[r2SCAN+rVV10 shifted to the HSE06 gap] Rb2CdI2Cl2 in Ama2: refractive index at long wavelengths = 1.77, electronic permittivity = 3.14, refractive index at 589 nm = 1.81, birefringence at long wavelengths = 0.071, birefringence at 589 nm = 0.085, Abbe number = 27
[r2SCAN+rVV10 shifted to the HSE06 gap] C16H10AgF6N4O2Sb in P-1: refractive index at long wavelengths = 1.73, electronic permittivity = 3.00, refractive index at 589 nm = 1.79, birefringence at long wavelengths = 0.388, birefringence at 589 nm = 0.451, Abbe number = 18
[r2SCAN shifted to the HSE06 gap] SrC2O2N2 in R3c: refractive index at long wavelengths = 1.79, electronic permittivity = 3.19, refractive index at 589 nm = 1.82, birefringence at long wavelengths = 0.332, birefringence at 589 nm = 0.359, Abbe number = 36
[r2SCAN+U shifted to the HSE06 gap] La2MnFeO6 (lanthanum manganese iron oxide) in C2/m: refractive index at long wavelengths = 2.28, electronic permittivity = 5.18, refractive index at 589 nm = 2.39, birefringence at long wavelengths = 0.107, birefringence at 589 nm = 0.108, onset of direct absorption at 1 per μm = 2.69 eV
[r2SCAN shifted to the HSE06 gap] Ag2AlGeS4 in I-4: refractive index at long wavelengths = 3.04, electronic permittivity = 9.23, refractive index at 589 nm = 3.43, birefringence at long wavelengths = 0.429, birefringence at 589 nm = 0.227, onset of direct absorption at 1 per μm = 0.85 eV
[r2SCAN+rVV10 shifted to the HSE06 gap] RaAg2SnSe4 (radium silver tin selenide) in I222: refractive index at long wavelengths = 2.60, electronic permittivity = 6.75, refractive index at 589 nm = 2.90, birefringence at long wavelengths = 0.180, birefringence at 589 nm = 0.266, onset of direct absorption at 1 per μm = 2.26 eV
[r2SCAN shifted to the HSE06 gap] Ba2Y3Si2O8F5 in Pba2: refractive index at long wavelengths = 1.68, electronic permittivity = 2.81, refractive index at 589 nm = 1.69, birefringence at long wavelengths = 0.024, birefringence at 589 nm = 0.025, Abbe number = 68
[r2SCAN+U shifted to the HSE06 gap] NiTiWO6 (nickel titanium tungsten oxide) in P-31c: refractive index at long wavelengths = 2.34, electronic permittivity = 5.48, refractive index at 589 nm = 2.44, birefringence at long wavelengths = 0.190, birefringence at 589 nm = 0.211, Abbe number = 17
[r2SCAN+U+rVV10 shifted to the HSE06 gap] TlVSbI6 in P312: refractive index at long wavelengths = 2.44, electronic permittivity = 5.93, refractive index at 589 nm = 2.71, birefringence at long wavelengths = 0.051, birefringence at 589 nm = 0.073, onset of direct absorption at 1 per μm = 2.56 eV
[r2SCAN+rVV10 shifted to the HSE06 gap] Ce2SnBr8 (cerium tin bromide) in C2/m: refractive index at long wavelengths = 1.98, electronic permittivity = 3.92, refractive index at 589 nm = 2.03, birefringence at long wavelengths = 0.134, birefringence at 589 nm = 0.155, Abbe number = 27
[r2SCAN+rVV10 shifted to the HSE06 gap] C10H8CoN2O6V2 in P-1: refractive index at long wavelengths = 1.91, electronic permittivity = 3.65, refractive index at 589 nm = 1.98, birefringence at long wavelengths = 0.207, birefringence at 589 nm = 0.224, Abbe number = 16
[r2SCAN+rVV10 shifted to the HSE06 gap] RaSr4Se5 (radium strontium selenide) in C2/m: refractive index at long wavelengths = 2.17, electronic permittivity = 4.72, refractive index at 589 nm = 2.28, birefringence at long wavelengths = 0.004, birefringence at 589 nm = 0.006, Abbe number = 14
[r2SCAN+U shifted to the HSE06 gap] NaAcCoO4 (sodium actinium cobalt oxide) in P21/m: refractive index at long wavelengths = 1.86, electronic permittivity = 3.45, refractive index at 589 nm = 1.94, birefringence at long wavelengths = 0.106, birefringence at 589 nm = 0.130, Abbe number = 12
[r2SCAN+rVV10 shifted to the HSE06 gap] BaSn4Te5 (barium tin telluride) in Immm: refractive index at long wavelengths = 4.93, electronic permittivity = 24.3, refractive index at 589 nm = 4.19, birefringence at long wavelengths = 0.623, birefringence at 589 nm = 0.713, onset of direct absorption at 1 per μm = 0.86 eV
[r2SCAN shifted to the HSE06 gap] BaGeO2S in Cmcm: refractive index at long wavelengths = 1.92, electronic permittivity = 3.69, refractive index at 589 nm = 1.96, birefringence at long wavelengths = 0.029, birefringence at 589 nm = 0.035, Abbe number = 31
[r2SCAN shifted to the HSE06 gap] Na6UO6 (sodium uranium oxide) in R-3: refractive index at long wavelengths = 1.73, electronic permittivity = 2.98, refractive index at 589 nm = 1.76, birefringence at long wavelengths = 0.016, birefringence at 589 nm = 0.017, Abbe number = 29